- In2 Te1 (Cmcm): r²SCAN lattice constant a 4.394 Å, unit cell dimension b 13.14 Å, length of lattice vector c 6.389 Å, D_calc 6.429 g/cm3, mean NN distance 3.073 Å, shortest interatomic contact 3.059 Å; vs experiment: In2 Te1 (phase not stated): density 6.47 g/cm³
- Al2 Cu1 Pt1 Ru2 (P4/mmm), (110) surface, d_slab = 6.4 Å: vdW-DF-cx electron work function 4.82 eV
- Eu1 P2 Ru2 (I4/mmm), neutral phosphorus-on-ruthenium antisite defect (P_Ru), supercell size: 25 atoms: HSE06 density of states within about 0.4 eV of the Fermi energy 0.317 states/eV per atom, spin polarisation near the Fermi level 12.08 %, total magnetic moment per cell 34.99 Bohr magnetons, maximum atom-resolved spin moment 6.884 Bohr magnetons
- Au1 Pd3 (I4/mmm): PBEsol density of states within about 0.2 eV of the Fermi energy 1.617 states/eV per atom, avg. Fermi velocity v_F 2.411 10⁵ m/s